MgZn$_2$S$_3$ (space group I$\bar{4}$m2), +0.75% shear, axes [001] and [110] / GW (G0W0 from r²SCAN) / calculated min. direct gap 3.976 eV
Li$_2$AlIrO$_4$ (space group P2/m), (100)-plane biaxial strain: +1% / DFT-HSE06 / calculated min. direct gap 3.652 eV
HgSbP (space group R3m), on the lattice of HgAsP / r²SCAN-L / calculated min. direct gap 1.337 eV
Ba$_2$AlNbO$_6$ (space group Fm$\bar{3}$m), +2.4% uniaxial strain parallel to [111] / DFT-HSE06 / calculated min. direct gap 4.394 eV
In$_5$GaAs$_3$P$_3$ (space group P3m1) / DFT-HSE06 / calculated min. direct gap 0.717 eV
MgAl2SnO6 (space group R3), +1.5% biaxial strain in the (0001) plane / PBE0-1/3 / calculated min. direct gap 6.559 eV
HfZr$_2$Se$_3$S$_3$ (space group P1) / HSE06+D3(BJ) / calculated min. direct gap 1.817 eV
CO$_2$ (space group C2), (001)-plane biaxial strain: -2% / DFT-HSE06 / calculated min. direct gap 10.22 eV
Rb2Li2SeTe (space group P4mm) / DD-r²SCANH / calculated min. direct gap 4.106 eV
BeZn$_3$Se$_2$Te$_2$ (space group Pmm2) / DFT-HSE06 / calculated min. direct gap 2.348 eV
InGaAlN3 (space group P3m1), at 2.5 GPa / LMBJ / calculated min. direct gap 1.847 eV
Al2 Ga1 In1 N4 (space group C2/m, No. 12), under an applied pressure of 5 GPa / DD-RSH-CAM / calculated min. direct gap 4.077 eV
Al$_4$NP$_2$As (space group Pm) / r²SCANh / calculated min. direct gap 0.700 eV
Sr$_3$Ga$_3$Ge$_2$SbO$_{14}$ (space group P321), (0001)-plane biaxial strain: +1.5% / DD-RSH-CAM / calculated min. direct gap 7.170 eV
chalcopyrite CuAlS$_2$ (space group I$\bar{4}$2d), +3% uniaxial strain parallel to [001] / HISS / calculated min. direct gap 3.787 eV; vs expt.: unstrained CuAlS2 (I-42d): band gap = 3.45 eV
SnGeHfO6 (space group P312) / GW (G0W0 from PBEsol) / calculated min. direct gap 3.504 eV